Simulation summary

Formula; Symmetry; System; Functional; Remark; Result
TiGeSi; Fdd2; (110) face, 4.2 Å film; LDA; -; density of states within about 0.2 eV of the Fermi level 0.749 states/eV per atom
Sb6STe8; C2/m; freestanding sheet, 1 layer; PBE+D3(BJ); -; electron affinity 4.26 eV
InAl3AsSb3; R3m; cadmium dopant on an indium site (Cd(In)), 1 in 4; r²SCAN; doubtful: the moment doesn't fit the electron count, so bands are partly filled on this k-mesh; "net spin moment of the cell 0.559 μB; largest spin moment on one atom 0.069 μB"
wurtzite indium nitride; -; lead dopant on an indium site (Pb(In)), 25% Pb; PBE+D3(BJ); doubtful; "net spin moment of the cell 0.091 μB; largest spin moment on one atom 0.040 μB"
CoCuSi4; R-3m; -; SevenNet-0 (machine-learned potential); doubtful: it relaxed to a cell whose proportions differ from the given one's by over 8%; bulk modulus 139 GPa
BN (boron nitride); P-6m2; freestanding sheet, 2 layers; LDA; doubtful; ionization potential 6.15 eV
YRh3B; R-3m; zirconium dopant on an yttrium site (Zr(Y)), 1 in 7; LAK; doubtful; density of states within about 0.4 eV of the Fermi level 0.474 states/eV per atom
BiSbSeTe2; P21/m; freestanding sheet, 1 layer; HSE; -; calculated smallest direct gap 1.491 eV